DFT results

With PBEsol on HSE06 geometries, we obtain for interstitial H (charge -1; 9.1 Å into the Si from the interface; nearest its centre are H at 0.0 Å, Si at 1.7 Å and Si at 2.4 Å) in a stack of SiO2/Si(001) (model 2) (remark: atoms' shifts narrowly missed their lab check; one small model of the interface) an initial-state Si 2p BE with the defect minus that without it, for one atom 1.7 Å from the defect center of -0.43 eV, an initial-state Si 2p BE with the defect minus that without it, for one atom 2.4 Å from the defect center of -0.34 eV, an initial-state contribution to the defect-induced Si 2p binding-energy shift ΔE_B, averaged over 2 atoms at a distance of 2.5 Å from the defect center of -0.35 eV, an initial-state contribution to the defect-induced Si 2p binding-energy shift ΔE_B, averaged over 3 atoms at a distance of 2.6 Å from the defect center of -0.45 eV, an initial-state contribution to the defect-induced Si 2p binding-energy shift ΔE_B, averaged over 3 atoms at a distance of 2.9 Å from the defect center of -0.29 eV and an initial-state Si 2p BE with the defect minus that without it, for one atom 4.2 Å from the defect center of -0.52 eV. Calculations on a W atom (in Cl3OW; bonded to O and 3 Cl, and to Si of the surface) of reacted WOCl4 (split into Cl3OW (on Ni and Si) and Cl (on Si)) on clean NiSi(010) (Pnma setting, b the shortest axis) (coverage 0.89 per nm²) with PBEsol ΔSCF on r2SCAN+rVV10 geometries (remark: its lab check passed, but had no case like this; the thin slab distorts; the surface is metastable, as it has a lower form; its calibration, in a metal, may not carry over; other products may be lower; less sure for a transition metal in a compound) yield a W 4f7/2 core-level binding energy (CLBE, Fermi-level reference, aligned to one measured peak) of 32.15 eV. Calculations on a freestanding ZrO2 membrane with (100) faces and 6 cation layers, derived from the polar oIII polymorph (Pca2_1) (polar axis c, at -1.5% biaxial strain, bare) with r2SCAN+rVV10 (remark: not checked against measurements) yield an average metal–oxygen bond distance for surface O bonded to 2 cations of 2.01 Å, a mean Bader charge q_B of μ_2-O at the surface of -1.27 e, an average metal–oxygen bond distance for surface O bonded to 3 cations of 2.08 Å, a mean Bader charge q_B of μ_3-O at the surface of -1.31 e, an average metal–oxygen bond distance for surface O bonded to 4 cations of 2.23 Å and a mean Bader charge q_B of μ_4-O at the surface of -1.35 e. Calculations on an O atom (bonded to 3 In; 3.75 Å from the defect) at interstitial H (charge -1; as H on metal; nearest metals In at 1.8 Å, In at 2.3 Å, In at 2.5 Å, In at 2.5 Å and In at 3.2 Å) in amorphous In2O3 with HSE06 on r2SCAN geometries (remark: such values missed their lab check; a learned potential made the glass; usually not the lowest form at this charge) yield a nuclear quadrupole coupling constant C_Q of ¹⁷O of 4.55 MHz. With r2SCAN on r2SCAN+rVV10 geometries, we obtain for a freestanding (001)-oriented rutile TiO2 (P42/mnm) film 7 cation layers thick (bare) (remark: not checked against measurements; these methods wrongly put other TiO2 phases below rutile) a formation energy from the bulk rutile polymorph (P42/mnm) of 629.3 meV per cation. Calculations on a Pca2_1 Hf0.5Zr0.5O2(001) ferroelectric capacitor with Ir(001) electrodes under short-circuit boundary conditions (8 cation planes thick, ordered alloy, fcc Ir strained to fit the film, abrupt single-domain model, polarization counted from cubic fluorite, planes counted from the interface that the polarization points away from) with r2SCAN+rVV10 (remark: not checked against measurements; the electrode is strained by up to 7.4%; an electrode reconstructed) yield a layer-projected DOS at the Fermi energy, cation layer 7 of 0.0041 per eV per cation and a layer-projected DOS at the Fermi energy, cation layer 8 of 0.068 per eV per cation. With a collision-limit estimate on CCSD(T)//PBE0-D3(BJ), we obtain for the gas-phase reaction Zr(GeH3)(NMe2)3 → Zr(NMe2)3 + GeH3 (remark: not checked against measurements) an upper-bound log10 k(p→∞) at 200 °C, with k in s⁻¹ of -13.4, an upper-bound log10 k(p→∞) at 300 °C, with k in s⁻¹ of -7.9 and an upper-bound log10 k(p→∞) at 400 °C, with k in s⁻¹ of -4.0. Calculations on beryllium- and tin-codoped wurtzite GaN, with 25% and 25% of cation sites occupied, respectively (stress-free, one quasi-random Ga24Be12Sn12N48 cell) with DFT-LDA (remark: not checked against measurements) yield a cell parameter a of 3.149 Å and a lattice constant c of 5.102 Å. With HSE, we obtain for interstitial Ti in GaAl7N8 (Cm) (an ordered alloy, with the pure elements as reservoirs) (remark: a lower state may be missing; a hybrid suits this metal reservoir poorly; not checked against measurements) a defect formation energy at the valence band maximum (q = 0) of 7.56 eV and a defect formation energy at the valence band maximum (q = -2) of 17.16 eV. Calculations on Ta on In's site in InAl7N8 (Cm) (an ordered alloy) with DD-RSH-CAM yield a r_min(Ta–N), charge state q = -1 of 1.93 Å and a Ta off-site displacement, q = -1 of 0.28 Å. Calculations on substitutional La on the Ta site at the maximum of the generalized stacking fault energy (GSFE) curve for 1/2[1-11] slip on the (110) plane in cubic tantalum (No. 229) with RPBE on r2SCAN geometries (remark: not checked against measurements) yield a segregation energy at the site closest to the fault plane (negative = bound) of -0.457 eV. With r2SCAN ΔSCF on r2SCAN+rVV10 geometries, we obtain for a surface Ga atom (bonded to 4 O; 2.5 Å below the surface's top heavy atom) of bare amorphous InGaZnO4 substrate (remark: its lab check passed, but had no case like this; one small patch, and a learned potential made the glass) a Ga 2p3/2 binding energy shift relative to the substrate peak of -0.33 eV, a Ga 2p3/2 initial-state shift vs. the substrate line of -0.59 eV and a final-state (screening) contribution to the Ga 2p3/2 binding energy shift from the substrate line of 0.26 eV. Calculations on the gas-phase dissociative ionization e⁻ + Nb(NtBu)Cl2 → Nb(NtBu)Cl + Cl⁺ + 2 e⁻ with ωB97M-V//ωB97X-D3(BJ) (remark: not checked against measurements) yield a thermochemical threshold at 0 K of 17.95 eV. With rev-vdW-DF2, we obtain for the reaction cyclo[C(CCH)CHCH(O)CHCH]* → cyclo[C(CC)CHCH(O)CHCH]* + H* on Ru(10-11) a C-H bond length in the transition state (breaking bond) of 1.54 Å, a ν_imag of the transition state (magnitude, slab frozen) of 836 cm-1, a net Bader charge of the adsorbate at the transition state of -1.51 e and a change in forward activation energy on including zero-point energy of -0.13 eV. Calculations on an In atom (neighbours O at 2.07, 2.11 and 2.17 Å; nearest metal Zn at 2.95 Å; 1.64 Å from the defect) with the most spin in its sphere at an O vacancy (charge +1; the missing O was bonded to 1 In, 1 Ga and 2 Zn; nearest metals In at 1.6 Å, Zn at 2.3 Å, Zn at 2.5 Å, Ga at 2.7 Å and Zn at 3.5 Å) in amorphous oxide with a metal composition of In:Ga:Zn = 1:1:2 with HSE06 on r2SCAN geometries (remark: a learned potential made the glass; this form is never the stable one in HSE06) yield a site-projected s spin magnetisation (PAW sphere) of 0.192 electrons, a p spin population ρ_p inside the atom's PAW sphere of 0.114 electrons and a net spin of d character in the atom's projector augmented-wave sphere of -0.003 electrons. With ωB97M-V//r2SCAN+rVV10, we obtain for adsorbed NH3 on Si(111):OH with every surface Si site bearing one OH (coverage 0.87 per nm², intact) (remark: not checked against measurements; an idealized termination) an adsorption energy E_ads (negative = exothermic) of -0.65 eV.